Calculations on SrNiS2O8 (No. 148) (T = 300 K) with r2SCAN+U yield a frequency at 50% cumulative lattice thermal conductivity of 66 cm^-1 and a frequency at 90% cumulative lattice thermal conductivity of 198 cm^-1.